Al₃RuTa₂ (space group P6₃/mmc), neutral Ta(Ru) defect, relative to the pure elements, supercell of 36 atoms / LDA (remark: doubtful: it includes the strain energy of another functional's geometry) / formation enthalpy: 1.9 eV
BaCrS₂ (space group P4/nmm) / LDA / highest spin moment of any atom: 3.260 μ_B
Cu₄Y₃Zn₂ (space group C2/m), (110)-oriented surface, 7.8 Å thick layer / r2SCAN / WF: 3.5 eV
Au₅Ni₃ (space group Cmmm), Ag(Au) defect (site 1 of 3), 1 out of 20 / r2SCAN / DOS near EF (about ±0.4 eV): 0.892 states/eV per atom / spin polarization near EF: -62.35 % / total spin magnetic moment of the cell: 6.371 μ_B / highest spin moment of any atom: 0.760 μ_B